First-principles data

crystal  space group  functional  remark  top zone-centre optical mode [cm^-1]
orthorhombic Ni2GeSi  Pmc21, No. 26  PET-OMat-S (machine-learned potential)  without LO-TO splitting  363
In2Ga3PAs4  I-4m2  PET-OMat-S (machine-learned potential)  without LO-TO splitting  312
rhombohedral Cd3HgSeTe3  R3m, No. 160  Stillinger-Weber (force field)  without LO-TO splitting  235
rhombohedral CdZnNCl  R3m, No. 160  DFT (PBEsol)  without LO-TO splitting  508
trigonal TaMoN2  P-3m1, No. 164  DFT (PBEsol)  without LO-TO splitting  605
orthorhombic HfTiGe2Si2  F222, No. 22  DFT (PBEsol)  without LO-TO splitting  342
TiW3Al2C2  P3m1  DFT (PBEsol)  without LO-TO splitting  709
monoclinic Ti2PtNiSi2  P21/m, No. 11  MACE-MPA-0 (machine-learned potential)  without LO-TO splitting  378